zinc-blende gallium phosphide, Ge_P center, charge 0, spin 1/2, about C1 symmetry, nucleus: P with 4 Ga at 2.36 to 2.38 Å, 3.89 Å from the atom with the most spin | HSE06 hybrid DFT (remark: sensitive to the k-mesh; the isotropic part lacks core polarization) | isotropic ³¹P hyperfine coupling constant: 27.3 MHz | axial hyperfine parameter b of phosphorus-31 (with A∥ = a + 2b): 22.9 MHz
dinickel silicide (Ni2Si) in Pnma, Ca_Ni center, most stable of the symmetry-inequivalent sites | r2SCAN meta-GGA (remark: not checked against measurements) | dissolution energy of Ca with elemental bulk Ca and Ni as reference states: 2.79 eV